DFT results

W at the Σ27 (115)[1-10] symmetric tilt grain boundary in fcc Cu, most stable site, one solute atom per 1.00 nm² | r2SCAN meta-GGA | d_min(W-Cu) at the W solute 2.55 Å | Bader charge of the W solute 0.58 e | Voronoi volume of the W solute 13.0 Å^3